Calculated properties

Se substituting for P (site 5 of 6) in a sheet of GeSiP2 (16.7% Se) was studied in r2SCAN+rVV10 (remark: doubtful), where its work function equals 4.14 eV. Within rev-vdW-DF2, a freestanding sheet of NbMoSe4 (space group Cm) (layer count 1) is found to have a work function of 5.70 eV.